First-principles data

- tungsten carbide [No. 187], Bi-on-C substitution: optB86b-vdW on r2SCAN geometries (remark: not checked against measurements) solution energy (against bulk Bi and diamond) 11.44 eV
- palladium silicide [No. 189], B interstitial, energetically most favorable site, B supplied by B2H6 precursor, H2 given off: RPBE on rescaled r2SCAN geometries (remark: not checked against measurements) solution energy (without zero-point energy) 1.11 eV, solution energy (with zero-point energy from r2SCAN) 0.76 eV
- Ti2AlN [P63/mmc], C trapped at a vacancy of Al, C next to 3 Ti and 2 Al, including the vacancy's formation, C taken from CH4 with release of H2, removed Al referred to the pure element: r2SCAN+rVV10 on rescaled r2SCAN geometries (remark: not checked against measurements; a site further from the vacancy may bind it more) solution energy (without zero-point energy) 5.06 eV, solution energy (with zero-point energy from r2SCAN) 4.47 eV
- tantalum hemicarbide [No. 164], Na-on-Ta substitution: RPBE on r2SCAN geometries (remark: not checked against measurements) solution energy (against bulk Na and bulk Ta) 4.62 eV
- Ti2AlC [No. 194], Nb-on-Ti substitution: PBEsol on r2SCAN geometries (remark: not checked against measurements) solution energy (against bulk Nb and bulk Ti) 0.24 eV
- dinickel silicide [No. 62], Cu-on-Ni substitution, most favorable crystallographically distinct site, rich conditions limited only by the pure elements or spontaneous vacancies, no other intermetallics or compounds included: PBEsol on r2SCAN geometries (remark: not checked against measurements) solution energy (Ni-rich, Cu from bulk Cu) 0.81 eV, solution energy (Si-rich, Cu from bulk Cu) -0.13 eV
- ruthenium monosilicide [No. 221], Ag interstitial: PBEsol on r2SCAN geometries (remark: not checked against measurements; it pushes an atom of Si off its site) solution energy (against bulk Ag) 8.19 eV
- interstitial Ge in amorphous SiOCN containing 11% H, q = +1, midgap Fermi level, mean over the most stable site in each supercell: DD-PBE0 on r2SCAN geometries (remark: not checked against measurements; the glass is a bond-switching model) solution energy (against a free Ge atom) -1.21 eV
- interstitial W in amorphous Si3N4, q = +2, midgap Fermi level, mean over the most stable site in each supercell: r²SCAN (remark: not checked against measurements; a learned potential made the glass; the guest binds to a flaw of the glass in some cells; the glass settled further in some cells) solution energy (against bulk W) 4.01 eV, solution energy (against a free W atom) -3.92 eV
- interstitial Rh in amorphous SrTiO3, q = -1, midgap Fermi level, mean over the most stable site in each supercell: HSE06 on r2SCAN geometries (remark: not checked against measurements; a learned potential made the glass) solution energy (against a free Rh atom) -1.17 eV
- interstitial Au in amorphous InGaZnO4, q = +3, midgap Fermi level, mean over the most stable site in each supercell: r²SCAN (remark: not checked against measurements; a learned potential made the glass) solution energy (against bulk Au) 1.49 eV, solution energy (against a free Au atom) -1.94 eV
- ruthenium dioxide [No. 136], bound B–vacancy pair, with the vacancy on the Ru site,, relative to the defect-free crystal, B adjacent to 3 O, B2H6 as B source and H2 as by-product, pure Ru as reservoir for the removed Ru: r2SCAN+rVV10 on rescaled r2SCAN geometries (remark: not checked against measurements; run without spin, though r2SCAN would give the crystal moments) solution energy (without zero-point energy) -1.03 eV, solution energy (with zero-point energy from r2SCAN) -1.31 eV
- interstitial Cd in porous organosilicate glass (SiCOH) (methyl:Si ratio 2:3), q = +1, midgap Fermi level, mean over the most stable site in each supercell: PBEsol on r2SCAN geometries (remark: not checked against measurements; the glass is a bond-switching model) solution energy (against bulk Cd) 2.39 eV, solution energy (against a free Cd atom) 1.19 eV
- titanium diboride [No. 191], Be-on-Ti substitution, chemical-potential range limited by precipitation of the pure elements or by vacancies forming spontaneously, without other compounds as competing phases: RPBE on r2SCAN geometries (remark: not checked against measurements; may not be converged with the cell's size) solution energy (Ti-rich, Be from bulk Be) 4.10 eV, solution energy (B-rich, Be from bulk Be) 1.00 eV
- titanium nitride [No. 225], Ir-on-N substitution, chemical-potential range limited by precipitation of the pure elements or by vacancies forming spontaneously, without other compounds as competing phases: PBEsol on r2SCAN geometries (remark: not checked against measurements) solution energy (Ti-rich, Ir from bulk Ir) 5.19 eV, solution energy (N-rich, Ir from bulk Ir) 7.73 eV
- TaN [P-62m], interstitial In: optB86b-vdW on r2SCAN geometries (remark: not checked against measurements; may not be converged with the cell's size; it pushes an atom of N off its site) solution energy (against bulk In) 11.47 eV
- pentatitanium trisilicide [No. 193], Ge-on-Ti substitution, energetically preferred site among the inequivalent ones: RPBE on r2SCAN geometries (remark: not checked against measurements) solution energy (against bulk Ge and bulk Ti) 2.09 eV
- PtAl2 [Fm-3m], Bi on Pt's site: r²SCAN (remark: not checked against measurements) solution energy (against bulk Bi and bulk Pt) 3.33 eV
- tungsten [No. 223], B interstitial, lowest-energy site, B coordinated by 7 W, relative to α-rhombohedral B: PBEsol on rescaled r2SCAN geometries (remark: the same calculation in r2SCAN missed its lab check on heats of solution) solution energy (without zero-point energy) 1.81 eV
- IrSi [Pnma], Ru on Ir's site: optB86b-vdW on r2SCAN geometries (remark: not checked against measurements) solution energy (against bulk Ru and bulk Ir) 0.37 eV
- tungsten mononitride [No. 221], Hf interstitial: r²SCAN (remark: not checked against measurements) solution energy (against bulk Hf) -1.27 eV
- vanadium aluminum carbide [No. 194], Fe-on-Al substitution: optB86b-vdW on r2SCAN geometries (remark: not checked against measurements) solution energy (against bulk Fe and bulk Al) 1.12 eV
- trimolybdenum silicide [No. 223], Fe interstitial: PBEsol on r2SCAN geometries (remark: not checked against measurements) solution energy (against bulk Fe) 4.63 eV
- interstitial Ti in amorphous Zr41Si11N48, atom relaxed after insertion at the largest voids, unweighted mean over sites: RPBE on r2SCAN geometries (remark: not checked against measurements; a learned potential made the glass; an estimate, as the glass settled further at some sites) solution energy (against bulk Ti) -0.34 eV